DFT results

* PbSbNO2 in P4/mmm: CHGNet 0.3.0 (machine-learned potential) isotropic shear modulus μ (Hill approximation) 59.89 GPa, Young's modulus E in the Hill approximation 160.1 GPa, elastic stiffness constant C11 259.3 GPa, elastic stiffness constant C12 103.2 GPa, elastic stiffness constant C13 115.1 GPa, elastic stiffness constant C33 282.7 GPa